Simulation summary

Within r²SCAN, the (001) surface of NiPb [P4/nmm] is found to have an adsorption energy of whole H2S in r2SCAN of -0.11 eV.